Calculated properties

Calculations on double perovskite Ba2CaIrO6 (331) with r²SCAN yield a specific surface energy of 1.19 J m-2.
Calculations on orthorhombic LaNi5Si3 (space group Cmcm, orthorhombic) with r²SCAN yield an atomic volume of 13.9 Å³ per atom.
With r²SCAN+rVV10, we obtain for tetragonal Rb4SiTe4 (space group P42/nmc, tetragonal) a bulk modulus B0 of 16 GPa.
Calculations on orthorhombic Au2GeSSe2 (space group Cmc21, orthorhombic) with HSE06+D3 yield a total magnetic moment per atom of 0.00 Bohr magnetons per atom.